Computed values

Task: estimate the DD-PBE0 on HSE06 geometries result for a pair made of hydrogen at an interstitial site and oxygen at an interstitial site in 4H-SiC (4H polytype, charge 0, spin 1/2, about C1 symmetry, nucleus: C with 4 Si at 1.83 to 1.87 Å, 1.83 Å from the atom with the most spin) (remark: this charge is never the stable one).
Answer: A_iso(¹³C) 33.6 MHz, ¹³C anisotropic hyperfine parameter b (A∥ = a + 2b) 0.59 MHz and site spin magnetisation (Voronoi-cell integration) 0.026 electrons

Q: What does r2SCAN on HSE06 geometries give for the boron–vacancy pair in diamond (C) (charge -1, spin 1, about C3v symmetry, nucleus: C with 3 C at 1.50 to 1.51 Å, with the most spin, mean of 3 alike) (remark: in a test radical the isotropic part was over 25% off the all-electron value)?
A: The A_iso(¹³C) is 149 MHz and the ¹³C anisotropic hyperfine parameter b (A∥ = a + 2b) is 30.1 MHz.